{"compound": "NbTa2N", "space_group": "P4/nmm, tetragonal", "method": "DFT-r2SCAN", "formation energy per atom [eV atom⁻¹]": -0.64}
{"compound": "Cu2MnSnTe4", "space_group": "I-42m", "method": "r2SCAN+rVV10", "formation energy per atom [eV atom⁻¹]": -0.24}
{"compound": "CuHg24Cd7Se32", "space_group": "Cm", "method": "r2SCAN+rVV10", "formation energy per atom [eV atom⁻¹]": -0.32}
{"compound": "Sc10Se19", "space_group": "P4_2/n, tetragonal", "method": "r2SCANh", "formation energy per atom [eV atom⁻¹]": -1.57}
{"compound": "V3S4", "space_group": "P63/m", "method": "DFT-PBEsol", "formation energy per atom [eV atom⁻¹]": -1.14}
{"compound": "In4Mg7La3", "space_group": "Immm, orthorhombic", "method": "r2SCAN+rVV10", "formation energy per atom [eV atom⁻¹]": -0.37}
{"compound": "TiCu4Te4", "space_group": "R3m, rhombohedral", "method": "DFT-r2SCAN", "formation energy per atom [eV atom⁻¹]": -0.35}
{"compound": "NiBaSi2", "space_group": "Pmmn, orthorhombic", "method": "DFT-r2SCAN", "formation energy per atom [eV atom⁻¹]": -0.57}